Calculated properties

crystal; system; functional; remark; result
amorphous InGaZnO4 of low density (4.75 g/cm³); "In atom (bonded to 5 O; 2.95 Å from the defect) at interstitial H (charge +1; as a hydroxyl; nearest metals Ga at 2.4 Å, In at 2.7 Å, Zn at 2.9 Å, In at 2.9 Å and Zn at 3.2 Å)"; LAK on r2SCAN geometries; "such values missed their lab check, which had only other elements; a learned potential made the glass"; ¹¹⁵In nuclear quadrupole coupling constant (C_Q) 188 MHz
amorphous In-Ga-Zn oxide (In:Ga:Zn = 5:1:3); "In atom (bonded to 5 O; 3.29 Å from the defect) at an O vacancy holding one H (charge +1; as H on metal; the missing O was bonded to 3 In and 1 Zn; nearest metals In at 1.9 Å, In at 2.5 Å, In at 2.5 Å, Zn at 2.6 Å and In at 3.3 Å)"; LAK on r2SCAN geometries; "such values missed their lab check, which had only other elements; a learned potential made the glass; includes a lasting rearrangement of the glass"; ¹¹⁵In nuclear quadrupole coupling constant (C_Q) -271 MHz
amorphous 10:1:1 indium-gallium-zinc oxide; "In atom (bonded to 5 O; 2.95 Å from the defect) at interstitial H (charge -1; as H on metal; nearest metals In at 1.8 Å, In at 2.1 Å, In at 2.9 Å, In at 2.9 Å and In at 3.2 Å)"; HSE06 on r2SCAN geometries; "such values missed their lab check, which had only other elements; a learned potential made the glass; usually not the lowest form at this charge"; ¹¹⁵In nuclear quadrupole coupling constant (C_Q) 153 MHz
amorphous 3:1:1 indium-gallium-zinc oxide; "In atom (bonded to 5 O; to 6 O without the defect; 2.42 Å from the defect) at an O vacancy (charge +2; the missing O was bonded to 2 In and 2 Zn; nearest metals Zn at 2.2 Å, In at 2.4 Å, In at 2.5 Å, Zn at 2.7 Å and Ga at 3.4 Å)"; LAK on r2SCAN geometries; "such values missed their lab check, which had only other elements; a learned potential made the glass"; ¹¹⁵In nuclear quadrupole coupling constant (C_Q) 160 MHz
amorphous In-Ga-Zn oxide (In:Ga:Zn = 4:1:1); "In atom (bonded to 6 O; 3.64 Å from the defect) at interstitial H (charge -1; as a hydroxyl; nearest metals Ga at 2.4 Å, In at 2.6 Å, In at 2.7 Å, In at 2.8 Å and In at 3.2 Å)"; LAK on r2SCAN geometries; "such values missed their lab check, which had only other elements; a learned potential made the glass; metals trap two of the electrons, and in HSE06 such forms are almost never as stable as charge +1; includes a lasting rearrangement of the glass"; ¹¹⁵In nuclear quadrupole coupling constant (C_Q) 238 MHz
amorphous 1:4:1 indium-gallium-zinc oxide; "In atom (bonded to 5 O; 2.69 Å from the defect) at an O vacancy holding two H (charge +2; as one H on metal and a hydroxyl; the missing O was bonded to 3 Ga; nearest metals Ga at 1.8 Å, Ga at 2.4 Å, Ga at 2.8 Å, Ga at 2.9 Å and Ga at 3.1 Å)"; LAK on r2SCAN geometries; "such values missed their lab check, which had only other elements; a learned potential made the glass"; ¹¹⁵In nuclear quadrupole coupling constant (C_Q) -235 MHz
amorphous In-Ga-Zn oxide (In:Ga:Zn = 1:1:2); In atom (bonded to 6 O at 2.14 to 2.36 Å), defect-free, quenched sample 3; r2SCAN with semicore states; "such values missed their lab check, which had only other elements; a learned potential made the glass"; ¹¹⁵In nuclear quadrupole coupling constant (C_Q) -200 MHz
amorphous In-Ga-Zn oxide (In:Ga:Zn = 4:2:3); "In atom (bonded to 5 O; 2.62 Å from the defect) at interstitial H (charge +1; as a hydroxyl; nearest metals Zn at 2.5 Å, In at 2.6 Å, Ga at 2.6 Å, In at 3.3 Å and Ga at 3.4 Å)"; r2SCAN meta-GGA; "such values missed their lab check, which had only other elements; a learned potential made the glass; includes a lasting rearrangement of the glass"; "¹¹⁵In nuclear quadrupole coupling constant (C_Q) 213 MHz; η (EFG) 0.60"
amorphous InZnO_x (In/Zn = 5/1); "In atom (bonded to 6 O; 3.96 Å from the defect) at interstitial H (charge -1; as H on metal; nearest metals In at 1.9 Å, In at 2.0 Å, In at 2.7 Å, In at 2.9 Å and In at 3.4 Å)"; LAK on r2SCAN geometries; "such values missed their lab check, which had only other elements; a learned potential made the glass; usually not the lowest form at this charge; includes a lasting rearrangement of the glass"; ¹¹⁵In nuclear quadrupole coupling constant (C_Q) 238 MHz
amorphous InZnO_x (In/Zn = 1/1); "In atom (bonded to 5 O; to 6 O without the defect; 2.29 Å from the defect) at an O vacancy holding two H (charge +2; as one H on metal and a hydroxyl; the missing O was bonded to 2 In and 1 Zn; nearest metals Zn at 1.9 Å, In at 2.0 Å, In at 2.3 Å, In at 3.2 Å and In at 3.4 Å)"; LAK on r2SCAN geometries; "such values missed their lab check, which had only other elements; a learned potential made the glass; the sign means little, as η is near 1"; ¹¹⁵In nuclear quadrupole coupling constant (C_Q) -275 MHz
amorphous In-Ga-Zn oxide (In:Ga:Zn = 5:1:6); "In atom (bonded to 6 O; 3.80 Å from the defect) at an O vacancy holding one H (charge -1; as H on metal; the missing O was bonded to 1 In, 1 Ga and 1 Zn; nearest metals Ga at 1.8 Å, Zn at 2.1 Å, In at 2.7 Å, In at 3.0 Å and Zn at 3.0 Å)"; HSE06 on r2SCAN geometries; "such values missed their lab check, which had only other elements; a learned potential made the glass; it may ionize in a larger cell; metals trap two of the electrons, and in HSE06 such forms are almost never as stable as charge +1; includes a lasting rearrangement of the glass"; ¹¹⁵In nuclear quadrupole coupling constant (C_Q) -130 MHz
amorphous InGaO_x (In/Ga = 2/1); "In atom (bonded to 4 O; 3.23 Å from the defect) at an O vacancy holding two H (charge +2; as one H on metal and a hydroxyl; the missing O was bonded to 3 In and 1 Ga; nearest metals In at 2.1 Å, Ga at 2.1 Å, In at 2.4 Å, In at 2.6 Å and In at 3.3 Å)"; r2SCAN meta-GGA; "such values missed their lab check, which had only other elements; a learned potential made the glass; the sign means little, as η is near 1"; "¹¹⁵In nuclear quadrupole coupling constant (C_Q) 93 MHz; η (EFG) 0.98"
amorphous 1:1:4 indium-gallium-zinc oxide; "In atom (bonded to 4 O; to 5 O without the defect; 1.59 Å from the defect) at an O vacancy holding one H (charge -1; as H on metal; the missing O was bonded to 1 In, 1 Ga and 2 Zn; nearest metals Zn at 1.6 Å, In at 1.6 Å, Zn at 2.1 Å, Zn at 2.4 Å and Ga at 2.9 Å)"; LAK on r2SCAN geometries; "such values missed their lab check, which had only other elements; a learned potential made the glass; it may ionize in a larger cell; metals trap two of the electrons, and in HSE06 such forms are almost never as stable as charge +1; the sign means little, as η is near 1"; ¹¹⁵In nuclear quadrupole coupling constant (C_Q) 207 MHz
amorphous 1:2:1 indium-gallium-zinc oxide; "In atom (with a share of the trapped electrons; neighbours O at 2.09, 2.18, 2.24, 2.33 and 2.39 Å; nearest metal Ga at 2.59 Å; 1.96 Å from the defect) at an O vacancy (charge 0; the missing O was bonded to 1 In, 1 Ga and 1 Zn; nearest metals Ga at 1.6 Å, Zn at 1.8 Å, In at 2.0 Å, Zn at 3.4 Å and Ga at 3.5 Å)"; LAK on r2SCAN geometries; "such values missed their lab check, which had only other elements; a learned potential made the glass"; "¹¹⁵In nuclear quadrupole coupling constant (C_Q) -270 MHz; η (EFG) 0.74"
amorphous 2:2:1 indium-gallium-zinc oxide; In atom (bonded to 6 O at 2.07 to 2.38 Å), defect-free, quenched sample 4; LAK on r2SCAN geometries; "such values missed their lab check, which had only other elements; a learned potential made the glass"; ¹¹⁵In nuclear quadrupole coupling constant (C_Q) 287 MHz
amorphous In-Ga oxide (In:Ga = 3:1); "In atom (bonded to 5 O; to 6 O without the defect; 3.89 Å from the defect) at an O vacancy holding one H (charge +1; as H on metal; the missing O was bonded to 3 In and 1 Ga; nearest metals In at 2.1 Å, In at 2.4 Å, In at 2.5 Å, Ga at 3.2 Å and Ga at 3.4 Å)"; LAK on r2SCAN geometries; "such values missed their lab check, which had only other elements; a learned potential made the glass; includes a lasting rearrangement of the glass"; ¹¹⁵In nuclear quadrupole coupling constant (C_Q) -128 MHz
amorphous 3:1:2 indium-gallium-zinc oxide; "In atom (bonded to 6 O; 2.60 Å from the defect) at interstitial H (charge +1; as a hydroxyl; nearest metals In at 2.6 Å, In at 2.7 Å, In at 2.8 Å, Ga at 2.8 Å and In at 2.9 Å)"; HSE06 on r2SCAN geometries; "such values missed their lab check, which had only other elements; a learned potential made the glass"; ¹¹⁵In nuclear quadrupole coupling constant (C_Q) -155 MHz
amorphous In-Zn oxide (In:Zn = 2:1); "In atom (bonded to 5 O; 3.84 Å from the defect) at an O vacancy holding one H (charge -1; as H on metal; the missing O was bonded to 3 In and 1 Zn; nearest metals In at 1.8 Å, In at 2.0 Å, Zn at 2.1 Å, In at 3.2 Å and In at 3.4 Å)"; HSE06 on r2SCAN geometries; "such values missed their lab check, which had only other elements; a learned potential made the glass; it may ionize in a larger cell; metals trap two of the electrons, and in HSE06 such forms are almost never as stable as charge +1; includes a lasting rearrangement of the glass"; ¹¹⁵In nuclear quadrupole coupling constant (C_Q) 177 MHz
amorphous 3:2:1 indium-gallium-zinc oxide; "In atom (bonded to 5 O; 2.34 Å from the defect) at an O vacancy (charge +2; the missing O was bonded to 2 In and 1 Zn; nearest metals In at 2.3 Å, In at 2.6 Å, Zn at 2.8 Å, Ga at 2.9 Å and Ga at 3.4 Å)"; r2SCAN meta-GGA; "such values missed their lab check, which had only other elements; a learned potential made the glass"; "¹¹⁵In nuclear quadrupole coupling constant (C_Q) 214 MHz; η (EFG) 0.87"
amorphous In-Ga oxide (In:Ga = 1:2); "In atom (bonded to 6 O; 3.80 Å from the defect) at an O vacancy (charge 0; the missing O was bonded to 1 In and 2 Ga; nearest metals Ga at 1.4 Å, Ga at 2.0 Å, In at 2.1 Å, Ga at 3.4 Å and Ga at 3.4 Å)"; LAK on r2SCAN geometries; "such values missed their lab check, which had only other elements; a learned potential made the glass"; ¹¹⁵In nuclear quadrupole coupling constant (C_Q) -308 MHz
amorphous InZnO_x (In/Zn = 1/5); In atom (bonded to 5 O at 2.06 to 2.54 Å), defect-free, quenched sample 2; r2SCAN with semicore states; "such values missed their lab check, which had only other elements; a learned potential made the glass"; ¹¹⁵In nuclear quadrupole coupling constant (C_Q) 116 MHz
In2O3 (amorphous); In atom (bonded to 6 O at 2.11 to 2.27 Å), defect-free, quenched sample 1; LAK on r2SCAN geometries; "such values missed their lab check, which had only other elements; a learned potential made the glass"; ¹¹⁵In nuclear quadrupole coupling constant (C_Q) -66 MHz
amorphous InGaO_x (In/Ga = 1/1); In atom (bonded to 6 O at 2.03 to 2.31 Å), defect-free, quenched sample 3; r2SCAN meta-GGA; "such values missed their lab check, which had only other elements; a learned potential made the glass"; "¹¹⁵In nuclear quadrupole coupling constant (C_Q) -235 MHz; η (EFG) 0.39"
amorphous 2:1:1 indium-gallium-zinc oxide; In atom (bonded to 6 O at 2.11 to 2.46 Å), defect-free, quenched sample 6; LAK on r2SCAN geometries; "such values missed their lab check, which had only other elements; a learned potential made the glass"; ¹¹⁵In nuclear quadrupole coupling constant (C_Q) 220 MHz